Simulation summary

SiO2(101) (α-cristobalite, 4.9 single silanols/nm²), band of the Si-O stretch of OH bonded to Si (mixed with the motion of the slab's own bonds; one mode per cell) at the reacting site before the step O-HfCl3* + H → O-HfCl2* + HCl (earlier: HfCl4 binds at O-H and loses Cl as HCl), slab model with a cell area of 1.6 nm² by GGA-PBEsol (remark: such values missed their lab check in r2SCAN+rVV10) -> ω_harm 908 cm⁻¹